Simulation summary

DFT-PBEsol gives orthorhombic TiSnSb in Fddd, no. 70 a density of 7.55 g/cm³, an energy above competing phases of -13 meV/atom and a states at Fermi level of 0.56 per eV per atom.

r2SCAN+rVV10 predicts that tetragonal ZnIn$_2$SnP$_4$ in I-4, no. 82 has a density of 4.67 g/cm³, an energy above competing phases of 3 meV/atom and a cohesive energy of 3.38 eV/atom.

r2SCAN+U gives monoclinic RbFeTi$_3$O$_8$ in Cm, no. 8 a density of 4.41 g/cm³ and an energy above competing phases of 14 meV/atom.

r2SCAN+rVV10 predicts that PtSeS in P3m1 has a density of 8.55 g/cm³, an energy above competing phases of 11 meV/atom and a cohesive energy of 4.40 eV/atom.